compound & system & functional & remark & electronic energy of the reactant complex relative to the isolated reactants [kJ/mol] & electronic energy change from the separated reactants to the first transition state (forming the Si-O bond) [kJ/mol] & electronic energy of INT (adduct) relative to infinitely separated reactants [kJ/mol] & product complex (PC) electronic energy relative to infinitely separated reactants [kJ/mol] \\
\hline
aqueous cleavage of the Si-O bond of Si(OH)2-O in the ring Si(OH)2O(Si(OH)2O) (a cluster model of strained SiO2) by acid hydrolysis with H3O⁺ & plus 3 explicit H2O, etchant conc. 1 M, proceeding associatively & ωB97M-V/SMD//B3LYP-D4 & this method missed its lab check; probably too high, as the hydronium must stay beside the bond & -46.2 & -29.6 & -47.0 & -127.9 \\